First-principles data

In2AlSb3 (space group I4/mmm)
functional: r2SCAN+D4
theoretical Eg: 0.00 eV

monoclinic Co3Pt3Cu (space group Cm, #8)
functional: EAM (force field)
cell volume per atom: 12.6 Å³ per atom

Ca2BiInS5 (space group Cmc21), at 4 GPa
functional: hybrid DFT (HSE06)
maximum first-shell S–neighbour separation r_max: 3.302 angstrom
relative volume variation: -6.846 %

orthorhombic ordered Ti3Al0.5Ga0.5N (space group Amm2, #38)
functional: DFT (PBEsol)
formation energy: -1.14 eV/atom

tetragonal FrRb2NbTe4 (space group I-42m, #121)
functional: SOGGA11
cell volume per atom: 60.3 Å³ per atom

monoclinic TaWGe2Si2 (space group C2/m, #12), at 2.5 GPa
functional: SCAN+rVV10
mean density of states in a window of roughly ±0.2 eV centred on EF: 0.225 states/eV per atom

C12H4F4Cl2Se2 (space group P-1), -1.5% uniaxial strain along [010]
functional: HSE06+D3
remark: doubtful
CBM effective mass: 2.59 m0

C14H24N2NiO15P4 (space group C2/c), at 0.5 GPa
functional: rVV10
frequency of the lowest Γ-point optical mode (negative values denote imaginary frequencies): 46.05 cm^-1

LaCrCl2F4 (space group I4/mmm), -1% biaxial strain in the (001) plane
functional: hybrid DFT (HSE06)
magnetic moment per atom: 0.38 μB/atom

hexagonal InGaSe3 (space group P6_3/mmc, #194)
functional: HSEsol
theoretical Eg: 0.00 eV

rhombohedral ordered In0.25Ga0.75P0.5As0.5 (space group R3m, #160)
functional: r2SCAN-L
theoretical lowest direct band-gap energy E_dir: 0.438 eV

MoPt3Co2 (space group P-6m2)
functional: EAM (force field)
remark: without LO-TO splitting
highest phonon wavenumber at q = 0 (without LO–TO splitting): 265 cm^-1

tetragonal Pd6AuCu (space group P4/mmm, #123), -2.4% [001] uniaxial strain
functional: DFT (PBEsol)
remark: doubtful
mean density of states in a window of roughly ±0.2 eV centred on EF: 1.033 states/eV per atom

hexagonal ZnBi2 (space group P6/mmm, #191)
functional: PBEsol+SOC
remark: doubtful
average band velocity magnitude at EF: 7.606 10⁵ m/s

rhombohedral ordered Zr0.75Ti0.25Se2 (space group R-3m, #166), at 1 GPa
functional: HSEsol
theoretical lowest direct band-gap energy E_dir: 0.417 eV

ordered SnSe0.5Te0.5, two-dimensional structure, biaxially strained in plane by +1%
functional: DFT (r2SCAN)
electron affinity χ: 3.32 eV

monoclinic ordered WAl0.5In0.5S4 (space group C2/m, #12), C2/m atomic arrangement with 0% mixed pairs
functional: DFT (r2SCAN)
cell volume per atom: 20.1 Å³ per atom

PtNi6Cu (space group P4/mmm)
functional: DFT (PBEsol)
elastic stiffness constant C13: 188.7 GPa
elastic stiffness constant C33: 297.1 GPa
elastic stiffness constant C44: 138.3 GPa
largest single-site spin moment (m_max): 0.607 μB
ν_VRH: 0.310
speed of sound (longitudinal, polycrystalline): 5.603 km s⁻¹

Zn3P2O8 (space group P-1), -0.75% uniaxial strain along [010]
functional: evGW0@PBEsol
theoretical lowest direct band-gap energy E_dir: 6.404 eV

CuPbSeF (space group P4/nmm)
functional: DFT (r2SCAN)
remark: without LO-TO splitting
highest phonon wavenumber at q = 0 (without LO–TO splitting): 249 cm^-1

cubic double perovskite Sr2AlNbO6
functional: HISS
CBM effective mass: 0.86 m0

ScNi2Cd (space group Fm-3m)
functional: DFT (PBEsol)
remark: without LO-TO splitting
highest phonon wavenumber at q = 0 (without LO–TO splitting): 239 cm^-1

monoclinic Cd2TlAlCl4 (space group Cm, #8)
functional: SCAN+rVV10
theoretical Eg: 0.00 eV

monoclinic SeTe (space group C2/m, #12)
functional: r2SCAN+D4
cell volume per atom: 30.4 Å³ per atom